compound & symmetry & system & method & remark & result \\
\hline
cubic indium arsenide (InAs) & F$\bar{4}$3m & Mn substituting for In at an intrinsic stacking fault (ISF) on (111), charge state -1 & PBEsol on rescaled r²SCAN geometries (VASP) & not checked against measurements; uncertain by about 0.005 eV from the potential step across the fault & segregation energy (on the site nearest the fault plane, negative if bound, from the side of the polar fault on which the guest's energy is lower) 0.020 eV; segregation energy (on the lowest site near the fault, negative if bound, from the side of the polar fault on which the guest's energy is lower) 0.001 eV \\
bare (100) surface of TiN & - & ordered monolayer of the carboxylic acid C12H25NO2 (R-COOH → RCOO* + ½ H2, R = 11-aminoundecyl), 3.74 molecules/nm², 1 per cell & BEEF-vdW on rev-vdW-DF2 geometries & this kind of calculation missed its lab check; such changes were mostly too negative & change in work function on coating -0.17 eV \\
second transition state in the aqueous oxidation of the Ge-Si bond of GeH(SiH$_3$)(OH)-SiH$_3$ (a cluster model of SiGe) by ClO⁻ & - & 3 further explicit waters, etchant at 1 mol/L, multistep oxidation; at this point: Ge-O forms, Ge-Si breaks and O-Cl breaks & ωB97M-V/SMD//B3LYP-D4 & - & Ge-Si Wiberg bond order (bond to the leaving group) 0.77; intrinsic atomic orbital charge on the central Ge 0.40 e; intrinsic atomic orbital charge on the leaving Si 0.63 e; Ge-O Wiberg bond order (forming bond) 0.10 \\
β-Ga$_2$O$_3$ & C2/m & gallium-site osmium, charge +1, spin 1, on the Ga site with 6 O at a mean 2.00 Å, about Cs symmetry, nucleus: Ga with 4 O at 1.82 to 1.88 Å, 3.38 Å from the atom with the most spin, mean of 2 alike & r²SCAN on HSE06 geometries & - & net spin on the atom (in its Voronoi cell) 0.006 electrons \\
wurtzite GaN & P63mc & Cd on Ga's site next to In on Ga's site, charge 0, spin 1/2, about Cs symmetry, nucleus: Ga with 4 N at 1.93 to 1.95 Å, 1.95 Å from the atom with the most spin, mean of 2 alike & r²SCAN on HSE06 geometries & the isotropic part lacks core polarization; in a test radical the isotropic part was over 25% off the all-electron value & isotropic ⁶⁹Ga hyperfine coupling a -69.5 MHz; axial ⁶⁹Ga hyperfine coupling b (A∥ = a + 2b) 1.41 MHz \\
gas-phase ligand exchange Ni(dmap)2 + Si2H6 → NiH(dmap) + CH3N(CH3)CH2CH(CH3)OSiH2SiH3 & - & dmap: 1-dimethylamino-2-propoxide & PBE0-D3(BJ)//ωB97X-D3(BJ) & not checked against measurements & transition-state enthalpy at 298 K (relative to the separated reactants, triplet path, step 1 of 2) 0.5 kJ/mol \\
amorphous In-Zn oxide (In:Zn = 1:3) & - & Zn atom (bonded to 3 O; to 4 O without the defect; 1.79 Å from the defect) at an O vacancy (charge 0; the missing O was bonded to 2 In and 2 Zn; nearest metals Zn at 1.8 Å, In at 2.2 Å, In at 2.2 Å, Zn at 2.4 Å and Zn at 3.1 Å) & HSE06 on r²SCAN geometries & such values missed their lab check; a learned potential made the glass; it may ionize in a larger cell & quadrupole coupling C_Q of ⁶⁷Zn -13.5 MHz \\
rutile SnO$_2$ & - & oxygen-site fluorine paired with tin-site zinc, global-minimum configuration found for each charge state & HSEsol & not checked against measurements & transition level above valence band (0/-1) 0.88 eV; pressure coefficient of the transition level's height above the valence band (0/-1) -3 meV/GPa; pressure coefficient of the transition level's depth below the conduction band (0/-1) 56 meV/GPa \\
reaction Ni(iPr-dad)2* → Ni(iPr-dad)* + iPr-dad* on Ni/Si-terminated NiSi(111) precovered with 2.6 H per nm² & - & 1.54 nm² cell, iPr-dad: 1,4-diisopropyl-1,4-diazabutadiene & RPBE//rev-vdW-DF2 & the layer rearranges into a higher form than its reference, and a lower one may exist; DFT didn't follow the whole path; the saddle is mainly another motion than the bond's breaking; the reactant is unbound in this method, so this means little & activation barrier from the adsorbed reactant 1.75 eV \\
Ta(CH3O)(NH2) adsorbed on N-terminated ε-TaN(10-11) & - & - & optB88-vdW//rev-vdW-DF2 & the same calculation in rev-vdW-DF2 missed its lab check & formation energy (against Ta(s), CH4(g), H2O(g), NH3(g) and H2(g)) -2.07 eV \\
amorphous In-Zn-O with In:Zn = 2:1 & - & O atom (bonded to 2 In and 2 Zn at 1.88 to 2.24 Å), sample 7, generated by quenching, no defect introduced & r2SCAN meta-GGA & such values missed their lab check; a learned potential made the glass & quadrupole coupling C_Q of ¹⁷O -1.27 MHz; field-gradient asymmetry η 0.58 \\
C-substituted AlP (F-43m, 3.12% C occupancy on the Al site, 7.6×10²⁰ cm⁻³) & - & without spin-orbit coupling, periodic arrangement of neutral dopant atoms, undoped bulk r2SCAN cell dimensions & TASK on r²SCAN geometries & not checked against measurements & calculated mean energy of the majority-spin impurity band in the gap (above the valence band edge) 1.76 eV; calculated bottom of the majority-spin impurity band in the gap (above the valence band edge) 1.50 eV; calculated top of the majority-spin impurity band in the gap (above the valence band edge) 1.83 eV; filling of the majority-spin impurity band in the gap 97 %; share on C of the majority-spin impurity band in the gap 25 %; share on C's neighbors of the majority-spin impurity band in the gap 43 % \\
amorphous In-Zn oxide (In:Zn = 1:1) & - & O atom (bonded to 3 In; 3.26 Å from the defect) at an O vacancy (charge 0; the missing O was bonded to 1 In and 3 Zn; nearest metals In at 1.9 Å, Zn at 2.0 Å, Zn at 2.3 Å, Zn at 2.4 Å and In at 2.9 Å) & r2SCAN meta-GGA & such values missed their lab check; a learned potential made the glass; it may ionize in a larger cell & quadrupole coupling C_Q of ¹⁷O 2.77 MHz; field-gradient asymmetry η 0.24 \\
amorphous In-Ga-Zn oxide (In:Ga:Zn = 2:1:2) & - & O atom (neighbours Ga at 1.91 Å (which has 3 O), Ga at 1.98 Å (5 O), Zn at 2.03 Å (4 O), In at 2.29 Å (6 O); 2.97 Å from the defect) at an O vacancy (charge 0; the missing O was bonded to 1 In, 1 Ga and 1 Zn; nearest metals Ga at 1.6 Å, In at 1.6 Å, Zn at 2.0 Å, In at 3.3 Å and Zn at 3.4 Å), 1 eV broadening, energy scale calibrated to ZnO's measured peak & LAK with a full core hole on r²SCAN geometries & not checked against measurements; a learned potential made the glass & peak cross-section of the O K-edge absorption (1st of 4 peaks) 0.89 Mb; peak cross-section of the O K-edge absorption (2nd of 4 peaks) 0.64 Mb; peak cross-section of the O K-edge absorption (3rd of 4 peaks) 0.82 Mb; peak cross-section of the O K-edge absorption (4th of 4 peaks) 0.83 Mb \\
*CHCHCHCHCH + *O → *CHCHCCHCH + *OH on Rh(100) & - & - & rev-vdW-DF2 & not checked against measurements & reaction energy (each species adsorbed separately) -0.44 eV \\
Sc-substituted polar orthorhombic ZrO$_2$ with Sc on 6.25% of cation sites, having compensating vacancies on 1.56% and uncompensated vacancies on 3.12% of its O sites & - & zero pressure, single Zr$_{30}$Sc$_2$O$_{61}$ SQS realization, uniform (no nucleation or domain walls) switching through the tetragonal phase & r²SCAN+rVV10 & not checked against measurements; probably an upper bound & switching barrier 30.7 meV per formula unit \\
β-Si3N4 & P63/m & C on Si's site next to Ge on Si's site, charge +1, spin 1/2, about C1 symmetry, nucleus: Ge with 4 N at 1.80 to 1.90 Å, part of the defect, 3.34 Å from the atom with the most spin & r²SCAN on HSE06 geometries & the isotropic part lacks core polarization & isotropic ⁷³Ge hyperfine coupling a 1.79 MHz; axial ⁷³Ge hyperfine coupling b (A∥ = a + 2b) -0.11 MHz \\
C & Fd-3m & Co on C's site, charge -2, spin 3/2, about Td symmetry, nucleus: C with 3 C at 1.49 Å and 1 Co at 1.78 Å, 1.78 Å from the atom with the most spin, mean of 4 alike & HSE06 hybrid DFT & - & principal ¹³C hyperfine value (smallest in size) 5.97 MHz; principal ¹³C hyperfine value (middle in size) -10.7 MHz; principal ¹³C hyperfine value (largest in size) -10.7 MHz; core-polarization part of the isotropic ¹³C hyperfine coupling -5.06 MHz \\
amorphous In-Zn-O with In:Zn = 1:5 & - & O atom (neighbours Zn at 1.89 Å (which has 4 O), Zn at 1.94 Å (4 O), Zn at 1.96 Å (3 O), Zn at 2.04 Å (5 O); 2.79 Å from the defect) at interstitial H (charge -1; as H on metal; nearest metals Zn at 1.7 Å, Zn at 1.7 Å, Zn at 2.9 Å, Zn at 3.1 Å and Zn at 3.2 Å) & HSE06 on r²SCAN geometries & such values missed their lab check; a learned potential made the glass; usually not the lowest form at this charge & quadrupole coupling C_Q of ¹⁷O 2.51 MHz; field-gradient asymmetry η 0.72 \\
amorphous In-Ga-O with In:Ga = 1:1 & - & In atom (bonded to 6 O; 2.80 Å from the defect) at an O vacancy with one H 3.2 Å away (charge -1; as H on metal; the missing O was bonded to 3 In and 1 Ga; the metals nearest to the vacant site are Ga at 1.7 Å, In at 1.8 Å, In at 2.5 Å, Ga at 3.6 Å and Ga at 3.7 Å) & LAK on r²SCAN geometries & such values missed their lab check, which had only other elements; a learned potential made the glass; metals trap two of the electrons, and in HSE06 such forms are almost never as stable as charge +1 & quadrupole coupling C_Q of ¹¹⁵In -176 MHz \\
monoclinic ZrO$_2$ & P2$_1$/c & zirconium-site iron, defect conc. 1E20/cm3, q = -1, 5 unpaired e⁻, directional avg., excl. free-carrier scattering & r²SCAN + T-matrix and Boltzmann transport & this method missed its lab check on dopants that give free carriers; leaves out scattering by the defect's spin or reorientation; the host's anharmonic force constants fit less well than usual & lattice thermal conductivity at 300 K (with only the defect's mass change) 10.6 W/(m K) \\
orthorhombic zirconium silicide (ZrSi$_2$) & Cmcm & zirconium-site calcium & RPBE on r²SCAN geometries & not checked against measurements & solution energy (against bulk Ca and bulk Zr) 1.81 eV \\
CH$_3$CH(CH$_3$)OH(ads) → CH$_3$CH(CH$_2$)OH(ads) + H(ads) on Ru(0001) with 1.3 nm⁻² of preadsorbed 1,5-cyclooctadiene & - & 1.59 nm² cell, cod: 1,5-cyclooctadiene & harmonic transition-state theory on RPBE//rev-vdW-DF2 & any barrier to entering the layer is left out; may be too fast, as any rise to the separated fragments isn't counted & log10 of the reaction probability per collision from the gas (300 °C, if the layer doesn't block it) -15.1 \\
amorphous phase of MgAl$_2$O$_4$ & - & one H2O molecule, most stable site in a single supercell, center 1.85 Å from the nearest unperturbed host atom, shortest guest–host distance d(H–O) = 1.48 Å, static & r²SCAN+rVV10 & a learned potential made the glass; bonds of the glass change; for the intact gas, which may also react with the glass & harmonic wavenumber of the guest with the glass held still (highest mode) 3440 cm-1; harmonic wavenumber of the guest with the glass held still (2nd highest mode) 2560 cm-1; harmonic wavenumber of the guest with the glass held still (3rd highest mode) 1610 cm-1; harmonic wavenumber of the guest with the glass held still (4th highest mode) 1070 cm-1; harmonic wavenumber of the guest with the glass held still (5th highest mode) 890 cm-1; harmonic wavenumber of the guest with the glass held still (6th highest mode) 850 cm-1 \\